[HSE06-D3(BJ)//r2SCAN+rVV10] methylated amorphous SiO2 (a model of SiOCH), with 2.8 Si-CH3 and 1.4 OH per nm², reaction [C5H9N2]* + RuO4 → [C5H9N2]O2RuO2* at a full inhibitor layer of 1,3-dimethylimidazol-2-ylidene (bound by IMe + H* → C5H9N2*; 0.7 per nm²), 1.45 nm² cell (remark: not checked against measurements; an unconfirmed saddle; one patch of a glass that a learned potential made; the slab may have a lower form): apparent activation energy relative to the separated reactants = 0.16 eV, energy barrier with respect to the adsorbed state = 0.64 eV